Q: What does EAM (force field) give for TaMo5 intermetallic [P-3m1]?
A: The elastic stiffness coefficient c44 is 117.0 GPa, the Poisson's ratio ν_H in the Hill approximation is 0.307, the longitudinal sound velocity v_l (polycrystalline) is 5.980 km s⁻¹, the polycrystalline shear wave velocity is 3.153 km s⁻¹ and the Θ_D (elastic) is 417.1 K.

Q: What does MACE-MPA-0 (machine-learned potential) give for magnesium cadmium zinc selenide (MgCdZnSe3) [P6_3mc]?
A: The elastic stiffness coefficient c44 is 14.77 GPa, the Poisson's ratio ν_H in the Hill approximation is 0.330, the longitudinal sound velocity v_l (polycrystalline) is 3.921 km s⁻¹, the polycrystalline shear wave velocity is 1.977 km s⁻¹ and the Θ_D (elastic) is 219.8 K.

Task: estimate the PET-OMat-S (machine-learned potential) result for VGeSb [P4/nmm].
Answer: elastic stiffness coefficient c44 90.57 GPa, Poisson's ratio ν_H in the Hill approximation 0.219, longitudinal sound velocity v_l (polycrystalline) 5.620 km s⁻¹, polycrystalline shear wave velocity 3.370 km s⁻¹ and Θ_D (elastic) 427.7 K

Q: What does PET-OMAD-S (machine-learned potential) give for PtAu2Zn intermetallic [P4mm]?
A: The elastic stiffness coefficient c44 is 45.00 GPa and the Poisson's ratio ν_H in the Hill approximation is 0.415.

Task: estimate the PBEsol result for mercury tin selenide (HgSnSe) [P3m1].
Answer: elastic stiffness coefficient c44 19.09 GPa, Poisson's ratio ν_H in the Hill approximation 0.315, longitudinal sound velocity v_l (polycrystalline) 2.320 km s⁻¹, polycrystalline shear wave velocity 1.205 km s⁻¹ and Θ_D (elastic) 134.8 K

Q: What does PET-OMAD-S (machine-learned potential) give for CaAuBi2 [I4/mmm]?
A: The elastic stiffness coefficient c44 is 7.81 GPa, the Poisson's ratio ν_H in the Hill approximation is 0.396, the longitudinal sound velocity v_l (polycrystalline) is 2.549 km s⁻¹, the polycrystalline shear wave velocity is 1.058 km s⁻¹ and the Θ_D (elastic) is 120.6 K.

Q: What does PET-OMAD-S (machine-learned potential) give for ordered Zr0.5Ti1.5Ge [Fmm2]?
A: The elastic stiffness coefficient c44 is 66.96 GPa and the Poisson's ratio ν_H in the Hill approximation is 0.303.

Q: What does EAM (force field) give for Ta8Co intermetallic [I4/mmm]?
A: The elastic stiffness coefficient c44 is 85.68 GPa, the Poisson's ratio ν_H in the Hill approximation is 0.353, the longitudinal sound velocity v_l (polycrystalline) is 3.950 km s⁻¹, the polycrystalline shear wave velocity is 1.881 km s⁻¹ and the Θ_D (elastic) is 243.6 K.

Task: estimate the PET-OMAD-S (machine-learned potential) result for InAlBP3 [P3m1].
Answer: elastic stiffness coefficient c44 21.63 GPa, Poisson's ratio ν_H in the Hill approximation 0.334, Vickers hardness (empirical model) 4.788 GPa, longitudinal sound velocity v_l (polycrystalline) 5.934 km s⁻¹, polycrystalline shear wave velocity 2.964 km s⁻¹ and Θ_D (elastic) 372.1 K

Task: estimate the PET-OMat-S (machine-learned potential) result for manganese silicide (Mn3Si2) [R-3m].
Answer: elastic stiffness coefficient c44 67.07 GPa, maximum zone-centre phonon frequency ω_max of the modelled cell 426.3 cm-1, Poisson's ratio ν_H in the Hill approximation 0.259, longitudinal sound velocity v_l (polycrystalline) 6.598 km s⁻¹, polycrystalline shear wave velocity 3.762 km s⁻¹ and Θ_D (elastic) 532.0 K

Q: What does PET-OMAD-S (machine-learned potential) give for ScPt2Zn intermetallic [P6_3/mmc]?
A: The elastic stiffness coefficient c44 is 34.28 GPa, the Poisson's ratio ν_H in the Hill approximation is 0.366, the longitudinal sound velocity v_l (polycrystalline) is 4.081 km s⁻¹, the polycrystalline shear wave velocity is 1.874 km s⁻¹ and the Θ_D (elastic) is 246.1 K.

Q: What does PET-OMat-S (machine-learned potential) give for TaFeGe [P63mc]?
A: The elastic stiffness coefficient c44 is 67.57 GPa, the Poisson's ratio ν_H in the Hill approximation is 0.316, the longitudinal sound velocity v_l (polycrystalline) is 4.680 km s⁻¹, the polycrystalline shear wave velocity is 2.430 km s⁻¹ and the Θ_D (elastic) is 330.1 K.

Task: estimate the PET-OMAD-S (machine-learned potential) result for Y3AgZn2 intermetallic [P4/mmm].
Answer: elastic stiffness coefficient c44 39.01 GPa, Poisson's ratio ν_H in the Hill approximation 0.303, longitudinal sound velocity v_l (polycrystalline) 3.992 km s⁻¹, polycrystalline shear wave velocity 2.124 km s⁻¹ and Θ_D (elastic) 251.3 K

Q: What does rVV10 give for Ge4TeSe3 [R-3m]?
A: The elastic stiffness coefficient c44 is 11.76 GPa, the maximum zone-centre phonon frequency ω_max of the modelled cell is 227.0 cm-1, the GeTe–GeSe mixing energy (R-3m endmembers as reference) is 5.482 meV atom⁻¹ and the Poisson's ratio ν_H in the Hill approximation is 0.248.

Q: What does PBEsol give for FeCoNi6 intermetallic [Fm-3m]?
A: The elastic stiffness coefficient c44 is 157.1 GPa, the maximum zone-centre phonon frequency ω_max of the modelled cell is 306.1 cm-1, the largest on-site spin moment is 2.848 Bohr magnetons, the Poisson's ratio ν_H in the Hill approximation is 0.289, the longitudinal sound velocity v_l (polycrystalline) is 6.442 km s⁻¹ and the polycrystalline shear wave velocity is 3.507 km s⁻¹.

Q: What does PET-MAD-S 1.6 (machine-learned potential) give for lithium calcium antimonide (Li4CaSb2) [R-3m]?
A: The elastic stiffness coefficient c44 is 19.58 GPa, the Poisson's ratio ν_H in the Hill approximation is 0.172, the longitudinal sound velocity v_l (polycrystalline) is 4.426 km s⁻¹, the polycrystalline shear wave velocity is 2.787 km s⁻¹ and the Θ_D (elastic) is 326.6 K.

Task: estimate the PET-OMat-S (machine-learned potential) result for Cu4Zn3Al2 [P-3m1].
Answer: elastic stiffness coefficient c44 26.11 GPa, Poisson's ratio ν_H in the Hill approximation 0.392, longitudinal sound velocity v_l (polycrystalline) 4.574 km s⁻¹, polycrystalline shear wave velocity 1.925 km s⁻¹ and Θ_D (elastic) 274.3 K

Q: What does EAM (force field) give for CoPd4Ni3 intermetallic [P3m1]?
A: The elastic stiffness coefficient c44 is 45.09 GPa, the Poisson's ratio ν_H in the Hill approximation is 0.352, the longitudinal sound velocity v_l (polycrystalline) is 4.721 km s⁻¹, the polycrystalline shear wave velocity is 2.258 km s⁻¹ and the Θ_D (elastic) is 320.2 K.

Task: estimate the PET-OMat-S (machine-learned potential) result for gallium telluride (Ga2Te5) [I4/m].
Answer: elastic stiffness coefficient c44 15.75 GPa, Poisson's ratio ν_H in the Hill approximation 0.107, longitudinal sound velocity v_l (polycrystalline) 2.583 km s⁻¹, polycrystalline shear wave velocity 1.714 km s⁻¹ and Θ_D (elastic) 172.4 K

Q: What does PET-OMAD-S (machine-learned potential) give for V2Mo2Al3 [R-3m]?
A: The elastic stiffness coefficient c44 is 46.65 GPa, the Poisson's ratio ν_H in the Hill approximation is 0.362, the longitudinal sound velocity v_l (polycrystalline) is 6.206 km s⁻¹, the polycrystalline shear wave velocity is 2.886 km s⁻¹ and the Θ_D (elastic) is 399.0 K.

Task: estimate the EAM (force field) result for TaPd8 [I4/mmm].
Answer: elastic stiffness coefficient c44 72.96 GPa, Poisson's ratio ν_H in the Hill approximation 0.408, longitudinal sound velocity v_l (polycrystalline) 4.120 km s⁻¹, polycrystalline shear wave velocity 1.620 km s⁻¹ and Θ_D (elastic) 221.0 K

Q: What does PET-OMat-S (machine-learned potential) give for WZ InAs?
A: The elastic stiffness coefficient c44 is 21.41 GPa, the Poisson's ratio ν_H in the Hill approximation is 0.277, the longitudinal sound velocity v_l (polycrystalline) is 3.899 km s⁻¹, the polycrystalline shear wave velocity is 2.167 km s⁻¹ and the Θ_D (elastic) is 232.0 K.
Measurements on InAs (F-43m) find a Poisson's ratio of 0.3, a longitudinal speed of sound of 4.28 km/s, a transverse speed of sound of 2.35 km/s and a Debye temperature of 249 K (bulk value).

Task: estimate the PET-OMat-S+D3(BJ) (machine-learned potential) result for Cs2GeI4 [I4/mmm].
Answer: elastic stiffness coefficient c44 2.92 GPa and Poisson's ratio ν_H in the Hill approximation 0.303

Task: estimate the MACE-MPA-0 (machine-learned potential) result for HfZn3Ga3 [R-3m].
Answer: elastic stiffness coefficient c44 41.56 GPa and Poisson's ratio ν_H in the Hill approximation 0.279